Simulation summary

1. bare amorphous InGaZnO4, surface Ga atom (bonded to 4 O, and to Cl of the adsorbate; 2.1 Å below the adsorbate-free surface's top heavy atom) beside intact adsorbed ZrCl4, coverage 0.86 per nm²: HSE06 ΔSCF on r²SCAN+rVV10 geometries (remark: its lab check passed, but had no case like this; one small patch, and a learned potential made the glass; its calibration, in a metal, may not carry over) Ga 2p3/2 binding energy (referenced to the vacuum level of the adsorbate-free surface, calibrated to one measured line) 1123.74 eV